We ran r2SCAN on Ta3Co4Ge4 (Immm) and found that its ρ_calc is 11.82 g/cm³, its mean NN distance is 2.409 Å, its lattice constant a is 3.750 Å, its unit-cell parameter b is 6.463 Å, its unit cell dimension c is 12.39 Å and its mean radius of the first coordination shell around the tantalum site is 2.740 Å.

We ran r2SCAN on ZrTiB2 (P21/c) (on the lattice of TiVB2) and found that its DOS within ~0.4 eV of EF is 0.470 states/eV per atom.